DFT results

A 2D slab of GaNaSSe was studied in LDA (VWN), where its near-Fermi-level density of states (DOS, window half-width ≈ 0.2 eV) equals 1.302 states/eV per atom.

Within revPBE, NbP (space group P-6m2) is found to have a near-Fermi-level density of states (DOS, window half-width ≈ 0.2 eV) of 0.253 states/eV per atom and an average vF of 3.119 10⁵ m/s.

Within DFT (PBE), IrCo2PtSi4 (space group Pm) (on the lattice of IrCo2NiSi4) is found to have a near-Fermi-level density of states (DOS, window half-width ≈ 0.2 eV) of 0.324 states/eV per atom.

B2 RuTi was studied in LAK, where its near-Fermi-level density of states (DOS, window half-width ≈ 0.2 eV) equals 0.200 states/eV per atom and its average vF equals 7.085 10⁵ m/s.

beta-SrSi2 (space group I41/amd) (+1.2% uniaxial strain along [001]) was studied in DFT (PBEsol), where its near-Fermi-level density of states (DOS, window half-width ≈ 0.2 eV) equals 0.288 states/eV per atom, its strain energy Es equals 1.302 meV per atom and its uniaxial stress (+ tensile, − compressive) equals 1.627 GPa.

ordered Sn0.3Ge0.7 (space group R3m) was studied in DFT (PBEsol), where its near-Fermi-level density of states (DOS, window half-width ≈ 0.2 eV) equals 0.104 states/eV per atom.

AlAuK2I6 (space group P4/mmm) was studied in DFT (PBE), where its near-Fermi-level density of states (DOS, window half-width ≈ 0.2 eV) equals 0.088 states/eV per atom.

Within DFT-LDA, ordered Sn0.5Ge2.5Pb2 (space group I-4) is found to have a near-Fermi-level density of states (DOS, window half-width ≈ 0.2 eV) of 0.138 states/eV per atom.

Within DFT (r2SCAN), ZrSiCSn (space group Pmn2_1) is found to have a near-Fermi-level density of states (DOS, window half-width ≈ 0.2 eV) of 0.485 states/eV per atom.

Within DFT (PBE), Nb2CSi (space group Pmmn) (at 12 GPa) is found to have a near-Fermi-level density of states (DOS, window half-width ≈ 0.2 eV) of 0.573 states/eV per atom.

Within r2SCAN+rVV10, ordered Fe2Sb0.5As0.5 (space group P4mm) ((110) plane strained biaxially by -3.6%) is found to have a near-Fermi-level density of states (DOS, window half-width ≈ 0.2 eV) of 0.647 states/eV per atom, a spin polarization near EF of -28.60 % and a largest on-site spin moment of 2.719 μB.

Within WC, Ru3Ta (space group Pm-3m) is found to have a near-Fermi-level density of states (DOS, window half-width ≈ 0.2 eV) of 1.152 states/eV per atom and an average vF of 4.684 10⁵ m/s.

SnCu2Ag (space group R-3m) (at 3 GPa) was studied in DFT (r2SCAN), where its near-Fermi-level density of states (DOS, window half-width ≈ 0.2 eV) equals 0.212 states/eV per atom.

Within SCAN, D022 Pd3Nb is found to have a near-Fermi-level density of states (DOS, window half-width ≈ 0.2 eV) of 0.434 states/eV per atom and an average vF of 4.825 10⁵ m/s.

Within DFT (PBE), Ge2Mo3C3Sn2 (space group P3m1) is found to have a near-Fermi-level density of states (DOS, window half-width ≈ 0.2 eV) of 0.521 states/eV per atom.

Within DFT (PBE), MnP-type WP (ε_[100] = -1%, uniaxial) is found to have a near-Fermi-level density of states (DOS, window half-width ≈ 0.2 eV) of 0.412 states/eV per atom, a strain energy Es of 1.101 meV per atom and a uniaxial stress (+ tensile, − compressive) of -2.479 GPa.